First-principles data

crystal & space group & method & result \\
\hline
Sc₅Ir₄Ag & P4/mmm & r2SCAN & plasma frequency 3.65 eV; rms Fermi velocity 5.80 ×10⁵ m/s; resistivity times mean free path 23.5 ×10⁻¹⁶ Ω m²; lowest plasma frequency 3.49 eV; highest plasma frequency 3.73 eV; resistivity times mean free path along best axis 22.8 ×10⁻¹⁶ Ω m² \\
MgAgAu₂ & Pmmn & r2SCAN & plasma frequency 7.44 eV; rms Fermi velocity 12.0 ×10⁵ m/s; resistivity times mean free path 11.2 ×10⁻¹⁶ Ω m²; lowest plasma frequency 6.96 eV; highest plasma frequency 8.18 eV; resistivity times mean free path along best axis 9.54 ×10⁻¹⁶ Ω m² \\
Pd2SnP & Pnma & r2SCAN & plasma frequency 4.09 eV; rms Fermi velocity 6.52 ×10⁵ m/s; resistivity times mean free path 20.0 ×10⁻¹⁶ Ω m²; lowest plasma frequency 2.76 eV; highest plasma frequency 5.36 eV; resistivity times mean free path along best axis 12.3 ×10⁻¹⁶ Ω m² \\
Zr₂TiGa & P4/mmm & r2SCAN & plasma frequency 2.36 eV; rms Fermi velocity 3.23 ×10⁵ m/s; resistivity times mean free path 30.2 ×10⁻¹⁶ Ω m²; lowest plasma frequency 2.34 eV; highest plasma frequency 2.37 eV; resistivity times mean free path along best axis 29.8 ×10⁻¹⁶ Ω m² \\
La₂Au₃SnGe₄ & P4̄m2 & r2SCAN & plasma frequency 3.94 eV; rms Fermi velocity 5.65 ×10⁵ m/s; resistivity times mean free path 20.0 ×10⁻¹⁶ Ω m²; lowest plasma frequency 2.37 eV; highest plasma frequency 4.52 eV; resistivity times mean free path along best axis 16.0 ×10⁻¹⁶ Ω m² \\
Hf₃Cu₄Sn₄ & I4̄2m & r2SCAN & plasma frequency 0.36 eV; rms Fermi velocity 1.89 ×10⁵ m/s; resistivity times mean free path 800 ×10⁻¹⁶ Ω m²; lowest plasma frequency 0.34 eV; highest plasma frequency 0.39 eV; resistivity times mean free path along best axis 762 ×10⁻¹⁶ Ω m² \\
Nb12AlSn3 & Pmmm & r2SCAN & plasma frequency 2.94 eV; rms Fermi velocity 2.09 ×10⁵ m/s; resistivity times mean free path 13.1 ×10⁻¹⁶ Ω m²; lowest plasma frequency 2.86 eV; highest plasma frequency 3.01 eV; resistivity times mean free path along best axis 12.8 ×10⁻¹⁶ Ω m² \\
La₂Pd₄AlGe₃ & P4̄m2 & r2SCAN & plasma frequency 4.09 eV; rms Fermi velocity 4.57 ×10⁵ m/s; resistivity times mean free path 14.9 ×10⁻¹⁶ Ω m²; lowest plasma frequency 2.61 eV; highest plasma frequency 4.66 eV; resistivity times mean free path along best axis 11.6 ×10⁻¹⁶ Ω m² \\
CrCo₂Ir & Ama2 & r2SCAN & plasma frequency 3.45 eV; rms Fermi velocity 2.96 ×10⁵ m/s; resistivity times mean free path 14.1 ×10⁻¹⁶ Ω m²; lowest plasma frequency 3.43 eV; highest plasma frequency 3.46 eV; resistivity times mean free path along best axis 13.0 ×10⁻¹⁶ Ω m² \\
AgAu₇ & Fm3̄m & r2SCAN & plasma frequency 8.95 eV; rms Fermi velocity 14.2 ×10⁵ m/s; resistivity times mean free path 9.07 ×10⁻¹⁶ Ω m² \\
Cu3WSe4 & P-43m & r2SCAN & plasma frequency 1.07 eV; rms Fermi velocity 1.39 ×10⁵ m/s; resistivity times mean free path 62.7 ×10⁻¹⁶ Ω m²; spin polarisation of current 100 % \\
HfZr₆Al & P4/mmm & r2SCAN & plasma frequency 3.17 eV; rms Fermi velocity 2.69 ×10⁵ m/s; resistivity times mean free path 14.4 ×10⁻¹⁶ Ω m²; lowest plasma frequency 2.61 eV; highest plasma frequency 3.41 eV; resistivity times mean free path along best axis 12.7 ×10⁻¹⁶ Ω m² \\